First-principles data

HSE06 on r2SCAN geometries gives an O atom (neighbours Ga at 1.91 Å (which has 4 O), Ga at 1.94 Å (4 O), Zn at 2.04 Å (4 O), In at 2.28 Å (5 O); 3.13 Å from the defect) at an O vacancy holding one H (charge +1; as H on metal; the missing O was bonded to 2 In and 2 Zn; nearest metals In at 1.9 Å, Zn at 2.0 Å, Zn at 2.2 Å, In at 3.0 Å and Ga at 3.0 Å) in amorphous indium gallium zinc oxide with an atomic ratio of In:Ga:Zn = 1:1:4 (remark: such values missed their lab check; a learned potential made the glass) a ¹⁷O NMR quadrupolar coupling parameter C_Q of -2.72 MHz and an electric field gradient asymmetry parameter of 0.66.
HSE06 on r2SCAN geometries predicts that an O atom (bonded to 2 In and 2 Zn; 3.61 Å from the defect) at interstitial H (charge -1; as a hydroxyl; nearest metals Zn at 2.2 Å, In at 2.5 Å, Zn at 2.5 Å, Zn at 2.6 Å and Zn at 2.7 Å) in amorphous In-Zn-O with In:Zn = 1:2 (remark: such values missed their lab check; a learned potential made the glass; it may ionize in a larger cell; metals trap two of the electrons, and in HSE06 such forms are almost never as stable as charge +1; includes a lasting rearrangement of the glass; the sign means little, as η is near 1) has a ¹⁷O NMR quadrupolar coupling parameter C_Q of -1.82 MHz.
LAK on r2SCAN geometries gives an O atom (bonded to 3 In and 1 Zn at 1.95 to 2.25 Å) in amorphous indium gallium zinc oxide with an atomic ratio of In:Ga:Zn = 4:1:1 (defect-free quenched configuration #5) (remark: such values missed their lab check; a learned potential made the glass) a ¹⁷O NMR quadrupolar coupling parameter C_Q of 4.34 MHz.
r²SCAN gives an O atom (bonded to 2 Ga and 1 Zn; 3.19 Å from the defect) at an O vacancy (charge 0; the missing O was bonded to 1 Ga and 2 Zn; nearest metals Ga at 1.5 Å, Zn at 1.8 Å, Zn at 2.1 Å, Ga at 2.8 Å and Ga at 3.3 Å) in amorphous Ga-Zn-O with Ga:Zn = 1:1 (remark: such values missed their lab check; a learned potential made the glass) a ¹⁷O NMR quadrupolar coupling parameter C_Q of -3.54 MHz and an electric field gradient asymmetry parameter of 0.80.
r²SCAN gives an O atom (bonded to 2 In and 2 Zn; to 1 In and 2 Zn without the defect; 3.69 Å from the defect) at interstitial H (charge +1; as a hydroxyl; nearest metals In at 2.6 Å, Zn at 2.6 Å, In at 2.6 Å, In at 2.7 Å and In at 3.2 Å) in amorphous In-Zn-O with In:Zn = 1:1 (remark: such values missed their lab check; a learned potential made the glass) a ¹⁷O NMR quadrupolar coupling parameter C_Q of -2.27 MHz and an electric field gradient asymmetry parameter of 0.70.
LAK on r2SCAN geometries predicts that an O atom (bonded to 3 Zn; 3.89 Å from the defect) at interstitial H (charge -1; as H on metal; nearest metals Zn at 1.6 Å, Zn at 1.7 Å, Zn at 2.9 Å, Zn at 3.1 Å and Ga at 3.2 Å) in amorphous Ga-Zn-O with Ga:Zn = 1:2 (remark: such values missed their lab check; a learned potential made the glass; usually not the lowest form at this charge) has a ¹⁷O NMR quadrupolar coupling parameter C_Q of 4.34 MHz.
LAK on r2SCAN geometries gives an O atom (bonded to 3 Ga at 1.80 to 2.06 Å) in amorphous form of Ga$_2$O$_3$ (defect-free quenched configuration #7) (remark: such values missed their lab check; a learned potential made the glass) a ¹⁷O NMR quadrupolar coupling parameter C_Q of 4.89 MHz.
HSE06 on r2SCAN geometries gives an O atom (bonded to 2 In and 1 Zn; 2.88 Å from the defect) at interstitial H (charge -1; as H on metal; nearest metals Zn at 1.6 Å, In at 1.9 Å, In at 2.3 Å, Zn at 3.0 Å and Zn at 3.5 Å) in amorphous In-Ga-Zn oxide (In:Ga:Zn = 3:1:1) (remark: such values missed their lab check; a learned potential made the glass; usually not the lowest form at this charge) a ¹⁷O NMR quadrupolar coupling parameter C_Q of 4.52 MHz.
LAK on r2SCAN geometries predicts that an O atom (bonded to 2 In and 2 Ga; 3.68 Å from the defect) at interstitial H (charge +1; as a hydroxyl; nearest metals Ga at 2.4 Å, In at 2.6 Å, Ga at 3.1 Å, Ga at 3.2 Å and In at 3.2 Å) in amorphous In-Ga-O with In:Ga = 1:2 (remark: such values missed their lab check; a learned potential made the glass; includes a lasting rearrangement of the glass) has a ¹⁷O NMR quadrupolar coupling parameter C_Q of -2.18 MHz.
r²SCAN gives an O atom (bonded to 2 Ga and 1 Zn; to 3 Ga and 1 Zn without the defect; 2.68 Å from the defect) at an O vacancy (charge 0; the missing O was bonded to 1 In, 1 Ga and 1 Zn; nearest metals In at 2.3 Å, Zn at 2.3 Å, Ga at 2.6 Å, Ga at 2.6 Å and Zn at 3.2 Å) in amorphous indium gallium zinc oxide with an atomic ratio of In:Ga:Zn = 1:4:1 (remark: such values missed their lab check; a learned potential made the glass; it may ionize in a larger cell; includes a lasting rearrangement of the glass) a ¹⁷O NMR quadrupolar coupling parameter C_Q of 5.20 MHz and an electric field gradient asymmetry parameter of 0.35.
LAK on r2SCAN geometries gives an O atom (bonded to 2 In, 1 Ga and 1 Zn; 3.47 Å from the defect) at an O vacancy holding one H (charge -1; as H on metal; the missing O was bonded to 2 In, 1 Ga and 1 Zn; nearest metals Ga at 1.9 Å, Zn at 2.1 Å, In at 2.2 Å, In at 2.4 Å and In at 3.6 Å) in amorphous indium gallium zinc oxide with an atomic ratio of In:Ga:Zn = 3:2:1 (remark: such values missed their lab check; a learned potential made the glass; it may ionize in a larger cell; metals trap two of the electrons, and in HSE06 such forms are almost never as stable as charge +1) a ¹⁷O NMR quadrupolar coupling parameter C_Q of 2.29 MHz.
LAK on r2SCAN geometries gives an O atom (bonded to 3 Ga; 2.15 Å from the defect) at interstitial H (charge -1; as a hydroxyl; nearest metals Ga at 2.4 Å, Ga at 2.5 Å, Zn at 2.8 Å, Ga at 2.9 Å and Ga at 3.0 Å) in amorphous Ga-Zn oxide (Ga:Zn = 5:1) (remark: such values missed their lab check; a learned potential made the glass; metals trap two of the electrons; includes a lasting rearrangement of the glass) a ¹⁷O NMR quadrupolar coupling parameter C_Q of 4.68 MHz.
r2SCAN with semicore states gives an O atom (bonded to 1 In and 3 Zn at 1.97 to 2.11 Å) in amorphous In-Zn-O with In:Zn = 2:1 (defect-free quenched configuration #4) (remark: such values missed their lab check; a learned potential made the glass) a ¹⁷O NMR quadrupolar coupling parameter C_Q of 2.16 MHz.
r²SCAN gives an O atom (bonded to 2 In and 1 Zn; to 3 In and 1 Zn without the defect; 2.72 Å from the defect) at interstitial H (charge -1; as H on metal; nearest metals In at 1.9 Å, In at 2.0 Å, Zn at 2.5 Å, In at 3.0 Å and In at 3.6 Å) in amorphous indium gallium zinc oxide with an atomic ratio of In:Ga:Zn = 10:1:1 (remark: such values missed their lab check; a learned potential made the glass; usually not the lowest form at this charge) a ¹⁷O NMR quadrupolar coupling parameter C_Q of 3.22 MHz and an electric field gradient asymmetry parameter of 0.68.
r2SCAN with semicore states predicts that an O atom (bonded to 4 In at 2.20 to 2.25 Å) in amorphous form of In$_2$O$_3$ (defect-free quenched configuration #7) (remark: such values missed their lab check; a learned potential made the glass; the sign means little, as η is near 1) has a ¹⁷O NMR quadrupolar coupling parameter C_Q of 1.46 MHz.
r2SCAN with semicore states predicts that an O atom (bonded to 3 In and 1 Zn at 2.03 to 2.21 Å) in amorphous indium gallium zinc oxide with an atomic ratio of In:Ga:Zn = 5:1:6 (defect-free quenched configuration #5) (remark: such values missed their lab check; a learned potential made the glass) has a ¹⁷O NMR quadrupolar coupling parameter C_Q of -2.21 MHz.
r2SCAN with semicore states gives an O atom (bonded to 2 In and 1 Ga at 1.81 to 2.13 Å) in amorphous indium gallium zinc oxide with an atomic ratio of In:Ga:Zn = 1:1:2 (defect-free quenched configuration #7) (remark: such values missed their lab check; a learned potential made the glass) a ¹⁷O NMR quadrupolar coupling parameter C_Q of 4.37 MHz.
LAK on r2SCAN geometries predicts that an O atom (bonded to 2 Ga and 1 Zn; 2.94 Å from the defect) at interstitial H (charge -1; as H on metal; nearest metals Zn at 1.7 Å, Ga at 1.8 Å, In at 2.6 Å, Ga at 3.0 Å and Zn at 3.0 Å) in amorphous indium gallium zinc oxide with an atomic ratio of In:Ga:Zn = 2:1:3 (remark: such values missed their lab check; a learned potential made the glass; usually not the lowest form at this charge) has a ¹⁷O NMR quadrupolar coupling parameter C_Q of 5.20 MHz.
r²SCAN predicts that an O atom (bonded to 3 In and 1 Zn; 3.02 Å from the defect) at interstitial H (charge -1; as H on metal; nearest metals Zn at 1.7 Å, In at 1.9 Å, Zn at 2.2 Å, In at 2.5 Å and Zn at 2.9 Å) in amorphous In-Zn-O with In:Zn = 1:3 (remark: such values missed their lab check; a learned potential made the glass; usually not the lowest form at this charge) has a ¹⁷O NMR quadrupolar coupling parameter C_Q of 2.86 MHz and an electric field gradient asymmetry parameter of 0.82.
LAK on r2SCAN geometries predicts that an O atom (bonded to 3 Ga at 1.89 to 1.91 Å) in amorphous Ga-Zn oxide (Ga:Zn = 2:1) (defect-free, quenched sample 4) (remark: such values missed their lab check; a learned potential made the glass) has a ¹⁷O NMR quadrupolar coupling parameter C_Q of 4.58 MHz.
HSE06 on r2SCAN geometries gives an O atom (bonded to 1 In, 2 Ga and 1 Zn; 3.71 Å from the defect) at interstitial H (charge +1; as a hydroxyl; nearest metals Ga at 2.4 Å, Ga at 2.5 Å, Ga at 2.5 Å, Zn at 2.6 Å and In at 3.1 Å) in amorphous indium gallium zinc oxide with an atomic ratio of In:Ga:Zn = 1:3:2 (remark: such values missed their lab check; a learned potential made the glass) a ¹⁷O NMR quadrupolar coupling parameter C_Q of -2.56 MHz.
r2SCAN with semicore states predicts that an O atom (bonded to 2 In and 1 Ga at 1.90 to 2.14 Å) in amorphous In-Ga-O with In:Ga = 3:1 (defect-free quenched configuration #8) (remark: such values missed their lab check; a learned potential made the glass) has a ¹⁷O NMR quadrupolar coupling parameter C_Q of 4.35 MHz.
LAK on r2SCAN geometries gives an O atom (bonded to 3 In; 3.10 Å from the defect) at an O vacancy holding one H (charge -1; as H on metal; the missing O was bonded to 2 In and 1 Ga; nearest metals In at 2.0 Å, In at 2.1 Å, Ga at 2.1 Å, Zn at 2.7 Å and Zn at 3.2 Å) in amorphous indium gallium zinc oxide with an atomic ratio of In:Ga:Zn = 2:1:1 (remark: such values missed their lab check; a learned potential made the glass; it may ionize in a larger cell; metals trap two of the electrons, and in HSE06 such forms are almost never as stable as charge +1) a ¹⁷O NMR quadrupolar coupling parameter C_Q of 4.89 MHz.
LAK on r2SCAN geometries gives an O atom (bonded to 3 In; 2.89 Å from the defect) at an O vacancy holding one H (charge +1; as H on metal; the missing O was bonded to 1 In and 2 Ga; nearest metals Ga at 1.9 Å, Ga at 1.9 Å, In at 2.4 Å, In at 3.4 Å and Ga at 3.5 Å) in amorphous In-Ga-O with In:Ga = 1:1 (remark: such values missed their lab check; a learned potential made the glass) a ¹⁷O NMR quadrupolar coupling parameter C_Q of 5.56 MHz.
LAK on r2SCAN geometries gives an O atom (bonded to 3 Ga; 2.83 Å from the defect) at interstitial H (charge -1; as H on metal; nearest metals Ga at 1.5 Å, In at 2.3 Å, Ga at 2.3 Å, Ga at 3.5 Å and Ga at 3.5 Å) in amorphous In-Ga oxide (In:Ga = 1:5) (remark: such values missed their lab check; a learned potential made the glass; usually not the lowest form at this charge; includes a lasting rearrangement of the glass) a ¹⁷O NMR quadrupolar coupling parameter C_Q of 4.66 MHz.
HSE06 on r2SCAN geometries gives an O atom (bonded to 3 Ga and 1 Zn; to 2 Ga and 1 Zn without the defect; 2.94 Å from the defect) at an O vacancy with one H 2.5 Å away (charge -1; as H on metal; the missing O was bonded to 2 Ga and 1 Zn; the metals nearest to the vacant site are Ga at 1.4 Å, Zn at 1.6 Å, Ga at 2.9 Å, Ga at 3.4 Å and Zn at 3.4 Å) in amorphous indium gallium zinc oxide with an atomic ratio of In:Ga:Zn = 2:3:1 (remark: such values missed their lab check; a learned potential made the glass; metals trap two of the electrons, and in HSE06 such forms are almost never as stable as charge +1) a ¹⁷O NMR quadrupolar coupling parameter C_Q of 2.14 MHz.
LAK on r2SCAN geometries gives an O atom (bonded to 4 Zn; 3.77 Å from the defect) at interstitial H (charge +1; as a hydroxyl; nearest metals Zn at 2.5 Å, Zn at 2.5 Å, Ga at 2.7 Å, Zn at 2.9 Å and Zn at 3.3 Å) in amorphous Ga-Zn-O with Ga:Zn = 1:5 (remark: such values missed their lab check; a learned potential made the glass) a ¹⁷O NMR quadrupolar coupling parameter C_Q of 1.47 MHz.
r²SCAN predicts that an O atom (bonded to 2 In and 1 Ga; 2.74 Å from the defect) at an O vacancy holding two H (charge 0; as two H on metals; the missing O was bonded to 2 In and 2 Ga; nearest metals In at 1.9 Å, Ga at 2.1 Å, In at 2.1 Å, Ga at 2.9 Å and Ga at 3.4 Å) in amorphous In-Ga oxide (In:Ga = 2:1) (remark: such values missed their lab check; a learned potential made the glass; includes a lasting rearrangement of the glass) has a ¹⁷O NMR quadrupolar coupling parameter C_Q of 2.96 MHz and an electric field gradient asymmetry parameter of 0.81.
LAK on r2SCAN geometries predicts that an O atom (bonded to 1 In, 1 Ga and 1 Zn at 1.83 to 2.11 Å) in amorphous indium gallium zinc oxide with an atomic ratio of In:Ga:Zn = 2:1:2 (defect-free quenched configuration #6) (remark: such values missed their lab check; a learned potential made the glass) has a ¹⁷O NMR quadrupolar coupling parameter C_Q of 4.11 MHz.
HSE06 on r2SCAN geometries gives an O atom (bonded to 3 In and 1 Zn; 3.99 Å from the defect) at an O vacancy with one H 2.4 Å away (charge -1; as H on metal; the missing O was bonded to 2 Ga and 1 Zn; the metals nearest to the vacant site are Zn at 1.4 Å, Ga at 1.4 Å, Ga at 2.0 Å, Zn at 3.4 Å and Zn at 3.7 Å) in a-InGaZnO$_4$ (cooling rate 3 K/ps) (remark: such values missed their lab check; a learned potential made the glass; it may ionize in a larger cell; metals trap two of the electrons, and in HSE06 such forms are almost never as stable as charge +1) a ¹⁷O NMR quadrupolar coupling parameter C_Q of 1.94 MHz.
r²SCAN predicts that an O atom (bonded to 3 In and 1 Zn; to 3 In without the defect; 3.83 Å from the defect) at interstitial H (charge -1; as a hydroxyl; nearest metals In at 2.6 Å, In at 3.0 Å, In at 3.0 Å, In at 3.3 Å and In at 3.3 Å) in amorphous In-Zn oxide (In:Zn = 5:1) (remark: such values missed their lab check; a learned potential made the glass; the structure isn't a minimum in HSE06; it may ionize in a larger cell; metals trap two of the electrons, and in HSE06 such forms are almost never as stable as charge +1; includes a lasting rearrangement of the glass) has a ¹⁷O NMR quadrupolar coupling parameter C_Q of -2.28 MHz and an electric field gradient asymmetry parameter of 0.20.
HSE06 on r2SCAN geometries predicts that an O atom (bonded to 1 In and 2 Ga; 2.75 Å from the defect) at an O vacancy holding two H (charge 0; as two H on metals; the missing O was bonded to 2 Ga and 1 Zn; nearest metals Ga at 1.7 Å, Zn at 2.6 Å, Ga at 2.6 Å, Ga at 3.1 Å and Ga at 3.1 Å) in amorphous In-Ga-Zn oxide (In:Ga:Zn = 1:2:1) (remark: such values missed their lab check; a learned potential made the glass; includes a lasting rearrangement of the glass) has a ¹⁷O NMR quadrupolar coupling parameter C_Q of 5.94 MHz.